- Si–N bond scission in aqueous SiF3-N(CH3)2, a molecular model of SiCN, by H2O with the aid of H3PO4, extra explicit waters: 3, etchant: 1 M, mechanism: associative: ωB97M-V/C-PCM//B3LYP-D4 (remark: this method missed its lab check; no saddle was found, so a constrained structure stands in for it) Gibbs energy of the fourth transition state relative to the separated reactants (Si-N breaks, 25 °C) 1.7 kJ/mol
- ordinary-density a-SiO2 constructed with a bond-switching algorithm, reaction Si-O + H2 → Si-H + H-O of one molecule with one Si-O bond, one bond selected for low E_product, r = 1.64 Å, θ(Si–O–Si) = 143°, nearest neighbors of attacked Si: 4 O, of leaving O: 2 Si: rev-vdW-DF2 on r2SCAN+rVV10 geometries (remark: not checked against measurements; the glass is a bond-switching model) energy of the molecule beside the bond before it reacts (relative to the free gas and the empty glass) -0.13 eV
- InF3(01-12) surface, ligand transfer F* + Ga(CH3)3 → CH3* + GaF(CH3)2, which hands CH3 to a top In atom (originally bonded to 6 F), surface area of 1.17 nm² per cell: ωB97M-V//r2SCAN+rVV10 (remark: r2SCAN+rVV10 missed its lab check on barriers; a higher saddle may lie on the way; the barrier may be largely the molecule's release from another site; the saddle may be that of another motion) transition-state energy (relative to the separated reactants) -0.49 eV, reverse barrier (from the adsorbed products) 0.73 eV
- solid Fe(C11H16BO2)(C5H5) (C11H16BO2 has SMILES CC1(C)OB([c-]2cccc2)OC1(C)C), crystalline molecular solid, P21/c symmetry, primitive-cell Z = 4: rev-vdW-DF2 density 1.443 g/cm³, lattice constant along the unique axis 7.474 Å